Computed values

| Crystal | Space group | Theory | Average volume per atom [Å3/atom] |
|---|---|---|---|
| BaSr<sub>2</sub>CdGe<sub>4</sub>Si | Cm | DFT (PBEsol) | 25.3 |